We ran SevenNet-l3i5 (machine-learned potential) on ordered Hf0.5Ti0.5SnS2Se2 in P1 (remark: doubtful: it includes the strain energy of another functional's geometry) and found that its E_form is -0.82 eV/atom.
We ran r²SCAN on Zr3CoAu5Al3 in Imm2 and found that its E_form is -0.56 eV/atom.
When Hf2ZrS4Te2 in P3m1 is calculated with optB88-vdW, the E_form is -1.53 eV/atom.
We ran TM on VRuFe4 in F-43m (remark: doubtful) and found that its E_form is 0.02 eV/atom.
We ran TM on PbCaS2 in R-3m and found that its E_form is -1.42 eV/atom.
We ran BEEF-vdW on SrLiSF in P4/nmm and found that its E_form is -2.64 eV/atom.
When Zr2VC in P-6m2 is calculated with BEEF-vdW, the E_form is -0.27 eV/atom.
We ran r²SCAN on ZnSnF6 in Fm-3m and found that its E_form is -2.67 eV/atom.
As measured, RbCl (Fm-3m) has a formation enthalpy of -105.1 kcal/mol (from solid metal and gaseous halogen). We ran r²SCAN on RbCl in R3m and found that its E_form is -2.19 eV/atom.
We ran vdW-DF3-opt1 on ZrTiNbN3 in P3m1 and found that its E_form is -1.76 eV/atom.
When CsRbMg2Cl6 in Fm-3m is calculated with rev-vdW-DF2, the E_form is -2.10 eV/atom.
We ran PBEsol on Zr3GeO8 in P-43m and found that its E_form is -3.09 eV/atom.
We ran PET-OMAD-S (machine-learned potential) on B2NP in P-4m2 and found that its E_form is -0.47 eV/atom.
We ran PET-MAD-S 1.6 (machine-learned potential) on Zr2AgZn in Pmm2 and found that its E_form is -0.13 eV/atom.
When Ga2Al3P3As2 in R3m is calculated with SevenNet-l3i5 (machine-learned potential), the E_form is -0.51 eV/atom.
We ran optB88-vdW on AuGaTe2 in P1 (remark: doubtful: it includes the strain energy of another functional's geometry) and found that its E_form is -0.14 eV/atom.